r2SCAN meta-GGA predicts that V5InB2 (Immm) has a bulk modulus of 176 GPa.

EAM (force field) gives CoCu7Al2 (Pm) a bulk modulus of 90 GPa.

DFT (PBEsol) predicts that orthorhombic Mg2Co4As3P (Amm2, orthorhombic) has a bulk modulus of 127 GPa.

r2SCAN meta-GGA predicts that Li2Cd2In2Te5Se (P1) has a bulk modulus of 30 GPa.

DFT (PBEsol) gives orthorhombic Ag2SnSSe2 (Cmc21, orthorhombic) a bulk modulus of 52 GPa.

PET-OMat-S (machine-learned potential) gives monoclinic CoRh3Ni4Cu6 (Pm, monoclinic) a bulk modulus of 168 GPa.

HSE06 hybrid DFT predicts that monoclinic Ba3ZnNi2O6 (C2, monoclinic) has a bulk modulus of 91 GPa.

r²SCAN+rVV10 predicts that WHfTe4 (Cm) has a bulk modulus of 40 GPa.

MACE-MPA-0 (machine-learned potential) gives orthorhombic YNiCu (Pmma, orthorhombic) a bulk modulus of 85 GPa.

DFT (PBEsol) gives hexagonal Mg4IrPtAl2 (P-6m2, hexagonal) a bulk modulus of 98 GPa.

MACE-MPA-0 (machine-learned potential) gives tetragonal Nb2WSi2 (P4/mbm, tetragonal) a bulk modulus of 241 GPa.

DFT (PBEsol) gives trigonal La3Bi2Te (P-3m1, trigonal) a bulk modulus of 56 GPa.

rVV10 gives trigonal YInSe3 (P3m1, trigonal) a bulk modulus of 36 GPa.

PET-OMAD-S (machine-learned potential) predicts that monoclinic Sc2W2C3 (C2/m, monoclinic) has a bulk modulus of 168 GPa.

PET-MAD-S 1.6 (machine-learned potential) predicts that ScZr4Ru5 (P4/mmm) has a bulk modulus of 139 GPa.

PET-MAD-S 1.6+D3(BJ) (machine-learned potential) predicts that orthorhombic Rb2PdBrCl2I (Amm2, orthorhombic) has a bulk modulus of 13 GPa.